vdW-DF-cx predicts that La4GeZrO10 (space group Amm2, no. 38) has a computed band gap of 2.99 eV.